{"formula": "cubic ZrN (zirconium mononitride)", "sg": "Fm-3m", "case": "(110) biaxial tension, equal in-plane strains, zero out-of-plane normal stress", "xc": "r²SCAN", "bond distance r_Zr–N (bond with the largest elongation, ε_biaxial = 0%) [Å]": 2.293, "bond distance r_Zr–N (bond with the largest elongation, ε_biaxial = 0.8%) [Å]": 2.311, "bond distance r_Zr–N (bond with the largest elongation, ε_biaxial = 2%) [Å]": 2.339, "bond distance r_Zr–N (bond with the largest elongation, ε_biaxial = 4%) [Å]": 2.385, "bond distance r_Zr–N (bond with the largest elongation, ε_biaxial = 6%) [Å]": 2.431, "bond distance r_Zr–N (bond with the largest elongation, ε_biaxial = 8%) [Å]": 2.476}